{"formula": "Ru(EtCp)(dmpd)-exposed amorphous HfO2 (6.7 OH·nm⁻²) carrying O-Ru(EtCp)* from reaction with O-H*, with Hdmpd released", "case": "reaction Ru(EtCp)* + H2 → RuH(EtCp)* + H* (with that H on an atom that held the fragment), 1.19 nm² cell", "xc": "ωB97M-V//r²SCAN+rVV10", "remark": "not checked against measurements; one patch of a glass that a learned potential made; the reference surface relaxed to a lower form", "energy of the adsorbed products relative to the separated reactants, with surface annealing [eV]": 0.38}
{"formula": "bare TiN(100) surface", "case": "reaction Co(CO)3(NO) → O* + C3CoNO3*, 1.16 nm² cell", "xc": "RPBE//r²SCAN+rVV10", "remark": "not checked against measurements; its electronic state is in doubt; other bonds change too", "energy of the adsorbed products relative to the separated reactants, with surface annealing [eV]": -1.20}
{"formula": "clean W(110) surface", "case": "reaction Mo(cht)(CO)3 → Mo(cht)(CO)2* + CO* (Mo(cht)(CO)3 = tricarbonyl(cycloheptatriene)molybdenum) at a full inhibitor layer of butanal (bound by butanal → C4H7O* + ½ H2; 4.0 per nm²), less one molecule per cell,, 1.48 nm² cell", "xc": "r²SCAN+rVV10", "remark": "not checked against measurements; a spectator ligand has slipped on or left its metal; the inhibitors move aside, over an unknown barrier", "reaction energy to the adsorbed products, relative to the separated reactants [eV]": -3.33}
{"formula": "clean Ru(0001) surface", "case": "reaction imidazole → C3H3N2* + H* (by C-H scission), 1.01 nm² cell", "xc": "RPBE//r²SCAN+rVV10", "remark": "not checked against measurements", "reaction energy to the adsorbed products, relative to the separated reactants [eV]": -0.68}
{"formula": "amorphous SiO2 with 4.1 OH per nm²", "case": "reaction O-H* + MoO2Cl2 → O-MoO2Cl* + HCl at a full inhibitor layer of octylphosphonic acid (bound by OctPO3H2 + OH* → PC8H18O3* + H2O; 4.1 per nm²), less one molecule per cell,, 1.45 nm² cell", "xc": "ωB97M-V//r²SCAN+rVV10", "remark": "not checked against measurements; one patch of a glass that a learned potential made; the reference layer relaxed to a lower form; the slab has a lower form", "reaction energy to the adsorbed products, relative to the separated reactants [eV]": -0.58}
{"formula": "wurtzite CoO(0001) with 5.7 bridging OH per nm² (a model of native cobalt oxide)", "case": "reaction O-H* + Mo(cht)(CO)3 → O-Mo(CO)3(cht·H)* (Mo(cht)(CO)3 = tricarbonyl(cycloheptatriene)molybdenum), 1.40 nm² cell", "xc": "rev-vdW-DF2//r²SCAN+rVV10", "remark": "not checked against measurements; this method nearly closes the oxide's gap", "reaction energy to the adsorbed products, relative to the separated reactants [eV]": -0.43}
{"formula": "clean Mo(110) surface", "case": "reaction [O]* + MoF6 → F* + [O]MoF5* at a full inhibitor layer of acetic acid (bound by AcOH → C2H3O* + O* + ½ H2; 3.9 per nm²), 1.54 nm² cell", "xc": "rev-vdW-DF2//r²SCAN+rVV10", "remark": "not checked against measurements; other bonds change too", "reaction energy to the adsorbed products, relative to the separated reactants [eV]": -1.47}
{"formula": "clean Cu(111) surface", "case": "reaction C6H5S* + H2 → PhSH + H* at a full inhibitor layer of benzenethiol (bound by PhSH → C6H5S* + ½ H2; 5.4 per nm²), 1.48 nm² cell", "xc": "rev-vdW-DF2//r²SCAN+rVV10", "remark": "r2SCAN+rVV10 missed its lab check on layers' densities and losses", "reaction energy to the adsorbed products, relative to the separated reactants [eV]": 0.37, "ΔE, separated reactants → separated products [eV]": 1.07, "reaction energy from the separated reactants to the separated products, with the surface annealed [eV]": 0.59, "energy cost of desorbing the volatile by-product [eV]": 0.70}
{"formula": "β-Si3N4(0001) with 6.0 OH and 6.0 NH per nm², carrying the product of O-H* + RuCp2 → O-Ru(C5H5)* + CpH", "case": "reaction Ru(C5H5)* + H2 → RuH(C5H5)* + H* (with that H on an atom that held the fragment), 1.50 nm² cell", "xc": "ωB97M-V//r²SCAN+rVV10", "remark": "not checked against measurements; the slab has a lower form", "energy of the adsorbed products relative to the separated reactants, with surface annealing [eV]": -0.27}